Q: What does r2SCAN+rVV10 give for CdAlBiTe (space group #160) (at 300 kelvin)?
A: The κ_lat (a axis) is 6.4 W/m-K, the κ_L along b is 6.4 W/m-K and the phonon thermal conductivity parallel to c is 5.6 W/m-K.

Q: What does HSE06 + SOC give for TeSe2 (space group #166)?
A: The 300 K conductivity-to-relaxation-time ratio (undoped) is 0.0057 ×10¹⁸ per Ω m s, the 600 K conductivity-to-relaxation-time ratio (undoped) is 0.30 ×10¹⁸ per Ω m s and the 900 K conductivity-to-relaxation-time ratio (undoped) is 1.3 ×10¹⁸ per Ω m s.

Task: estimate the r2SCAN + SOC result for holes in InAl2Sb3 (space group Cc) (remark: The undoped crystal's own electrons and holes change the coefficient by 10 μV/K or more up to 10¹⁸ per cm³ at 900 K, and the second set's often at heavier doping and lower temperature too. Those values hang on the gap, and on giving electrons and holes the same relaxation time. r2SCAN usually makes a gap too narrow. HSE06 gives these bands a gap of 1.39 eV).
Answer: maximum power factor divided by relaxation time at 600 K with a Seebeck coefficient magnitude of at least 100 μV/K 16 ×10¹⁰ W/(m K² s)

Q: What does r2SCAN+U give for TaVO4 (space group I41md) (at 600 K)?
A: The 3rd-order/2nd-order force ratio in percent for thermal displacements with classical statistics is 21, the percent 4-phonon contribution to τ⁻¹ of heat-carrying phonons is 11 and the percentage contribution of tunneling to thermal conductivity is 14.